Computed values

compound  system  theory  remark  calculated change in the band gap (undoped host with as many holes in jellium) [eV]  optical effective mass (undoped host with as many holes in jellium) [m_e]  unscreened plasma energy (undoped host with as many holes in jellium) [eV]
F-43m SiGe with [Mg_Ge] = 1.5×10²¹ cm⁻³ (6.25% of Ge sites)  neutral dopants arranged periodically in an ordered alloy, fixed undoped r2SCAN cell, without spin-orbit interaction  TASK on r2SCAN geometries  the same calculation in HSE06 missed its lab check  0.070  0.367  3.32